Simulation summary

crystal, system, functional, remark, result
SiH2(NHtBu)2 adsorbed on β-Si3N4(0001) with 6.0 OH and 6.0 NH per nm², "coverage 0.67 per nm², intact", RPBE-D3//r²SCAN+rVV10, "not checked against measurements; the surface is metastable, as it has a lower form", Ead (negative values indicate attraction to the surface) -0.85 eV
"WOF2(ads) on Si-terminated WSi2(112), tetragonal phase", -, RPBE//rev-vdW-DF2, "the same calculation in rev-vdW-DF2 missed its lab check; some starts fell apart, so it may be short-lived", "adsorption energy, with more negative values meaning stronger binding -2.39 eV; formation energy taking W(s), HF(g), H2O(g) and H2(g) as the reference states -1.24 eV"
hexafluorobutadiene adsorbed on α-cristobalite SiO2(101) with 4.9 single silanols per nm², "coverage 0.61 per nm², intact", r²SCAN+rVV10, this method missed its lab check, Ead (negative values indicate attraction to the surface) -0.57 eV
EtOH adsorbed on amorphous Al2O3 with 7.2 F per nm², "coverage 0.90 per nm², intact", r²SCAN+rVV10, "not checked against measurements; one small patch, and a learned potential made the glass; the surface is metastable, as it has a lower form", Ead (negative values indicate attraction to the surface) -1.70 eV
O2 adsorbed on bare wurtzite-phase ZnO(10-10), "coverage 0.75 per nm², intact", HSE06-D3//r²SCAN+rVV10, not checked against measurements, Ead (negative values indicate attraction to the surface) -0.14 eV
"MeNH2 adsorbed on Si0.5Ge0.5(100)-(2×1), with one H on each dimer atom", "coverage 0.82 per nm², intact", HSE06-D3//r²SCAN+rVV10, not checked against measurements; one random arrangement of the alloy, Ead (negative values indicate attraction to the surface) -0.33 eV
"ClF3 adsorption complex on hydroxylated rutile SnO2(110) (4.7 terminal OH/nm², 4.7 bridging OH/nm²)", "coverage 0.78 per nm², intact", rev-vdW-DF2//r²SCAN+rVV10, not checked against measurements; depends on the slab's thickness; a bond of the surface opens, Ead (negative values indicate attraction to the surface) -0.92 eV
AlBr3 adsorbed on the Al-terminated Al3Ta(110) surface, -, optB88-vdW//rev-vdW-DF2, the same calculation in rev-vdW-DF2 missed its lab check, "adsorption energy, with more negative values meaning stronger binding -2.39 eV; formation energy E_f with respect to solid aluminum and gaseous HBr and H2 -5.65 eV"